DFT results

Formula & Symmetry & Method & Density of states within about 0.2 eV of the Fermi level [states/eV per atom] \\
\hline
CoTe$_{2}$ & Pnnm & DFT (LDA) & 0.841 \\